First-principles data

At the r2SCAN level, AlNi3Y2 (P6_3/mmc, No. 194) shows a L* of 82, an a* of 2, a CIELAB b* of 4 and a CIELAB chroma C* of 4.
According to r2SCAN, Sc3Ru2Pd (P4/mmm) has a L* of 72, an a* of 8, a CIELAB b* of 3 and a CIELAB chroma C* of 8.
At the r2SCAN level, ScZrAg (Cmcm) shows a L* of 80, an a* of 0.00, a CIELAB b* of -1 and a CIELAB chroma C* of 1.
According to r2SCAN, AuAg4Mg (C2/m, No. 12) has a L* of 94, an a* of 0.00, a CIELAB b* of 14 and a CIELAB chroma C* of 14.
According to r2SCAN, PtGa (P63/mmc) has a L* of 78, an a* of 2, a CIELAB b* of 2 and a CIELAB chroma C* of 3.
According to r2SCAN, Ga3CuCa2 (Pmm2, No. 25) has a L* of 84, an a* of 2, a CIELAB b* of 20 and a CIELAB chroma C* of 20.
According to r2SCAN, Zn3Mg2Ca4 (C2/m, No. 12) has a L* of 85, an a* of 4, a CIELAB b* of 9 and a CIELAB chroma C* of 10.
According to r2SCAN, AgPt3Mg4 (R-3m, No. 166) has a L* of 86, an a* of -1, a CIELAB b* of 0.00 and a CIELAB chroma C* of 1.
At the r2SCAN level, In2PtNiMg2Li2 (P-4m2, No. 115) shows a L* of 80, an a* of -5, a CIELAB b* of 21 and a CIELAB chroma C* of 22.
According to r2SCAN, Pd2Rh5Ru (I4/mmm, No. 139) has a L* of 92, an a* of 0.00, a CIELAB b* of 3 and a CIELAB chroma C* of 3.
According to r2SCAN, Ti6Si2B (P-62m, No. 189) has a L* of 74, an a* of 12, a CIELAB b* of 4 and a CIELAB chroma C* of 13.
At the r2SCAN level, Pt6Ba2BSb (R-3m, No. 166) shows a L* of 79, an a* of -2, a CIELAB b* of 7 and a CIELAB chroma C* of 7.
According to r2SCAN, Ga9Ag2La3 (Immm, No. 71) has a L* of 82, an a* of -1, a CIELAB b* of 1 and a CIELAB chroma C* of 2.
At the r2SCAN level, IrNi4Sc5 (P4/mmm, No. 123) shows a L* of 67, an a* of 9, a CIELAB b* of 1 and a CIELAB chroma C* of 9.
At the r2SCAN level, Rh6BaB4 (P6/mmm, No. 191) shows a L* of 76, an a* of 2, a CIELAB b* of 9 and a CIELAB chroma C* of 9.
According to r2SCAN, Hf4ZnGa3 (Pmm2) has a L* of 71, an a* of 5, a CIELAB b* of 11 and a CIELAB chroma C* of 12.
At the r2SCAN level, Cu2Pt4Co (Cmmm, No. 65) shows a L* of 85, an a* of 1, a CIELAB b* of 4 and a CIELAB chroma C* of 4.
At the r2SCAN+rVV10 level, YSnBi2 (P4/mmm) shows a L* of 82, an a* of 2, a CIELAB b* of 5 and a CIELAB chroma C* of 5.
At the r2SCAN level, Mo3NaSe3 (P6_3/m, No. 176) shows a L* of 70, an a* of -3, a CIELAB b* of -2 and a CIELAB chroma C* of 3.
At the r2SCAN level, GaPd4MgSc2 (R-3m, No. 166) shows a L* of 69, an a* of 4, a CIELAB b* of 7 and a CIELAB chroma C* of 8.
At the r2SCAN level, hexagonal diamond Sn (P6_3/mmc, No. 194) shows a L* of 76, an a* of 1, a CIELAB b* of -8 and a CIELAB chroma C* of 8.
At the r2SCAN level, Sn4Pd3Ir (Pm, No. 6) shows a L* of 79, an a* of 0.00, a CIELAB b* of 3 and a CIELAB chroma C* of 3.
According to r2SCAN, Zn2NiV (P4mm, No. 99) has a L* of 80, an a* of -4, a CIELAB b* of 0.00 and a CIELAB chroma C* of 4.
According to r2SCAN, SnIn8Mg2 (C2/m, No. 12) has a L* of 94, an a* of 0.00, a CIELAB b* of 0.00 and a CIELAB chroma C* of 0.00.